DFT (r2SCAN) gives ScTc2 in P6_3/mmc, #194 a mean atomic volume of 16.8 Å³ per atom.
r2SCAN+rVV10 predicts that CuBe2BSe4 in I-42m, #121 has a mean atomic volume of 16.9 Å³ per atom.
DFT (r2SCAN) gives Nb2Ni in I4/mcm, #140 a mean atomic volume of 15.6 Å³ per atom.
r2SCAN+U gives Cu3ScGa2O6 in P-3m1, #164 a mean atomic volume of 11.5 Å³ per atom.
DFT (r2SCAN) gives K2BaSnSeS3 in Cc a mean atomic volume of 29.7 Å³ per atom.
DFT (r2SCAN) predicts that YMg9 in R-3m, #166 has a mean atomic volume of 23.8 Å³ per atom.
DFT (r2SCAN) predicts that ScO in Pmmn, #59 has a mean atomic volume of 14.4 Å³ per atom.
DFT (r2SCAN) gives Nb8V2Tc4O7 in P4/mmm a mean atomic volume of 13.1 Å³ per atom.
DFT (r2SCAN) gives CuGe in P6_3/mmc, #194 a mean atomic volume of 15.2 Å³ per atom.
r2SCAN+rVV10 predicts that Sr2YSb3Te8 in C2/m, #12 has a mean atomic volume of 36.6 Å³ per atom.
DFT (r2SCAN) predicts that MoOsB4 in Pmma, #51 has a mean atomic volume of 9.2 Å³ per atom.
DFT (r2SCAN) gives V2P3 in C2/m, #12 a mean atomic volume of 13.2 Å³ per atom.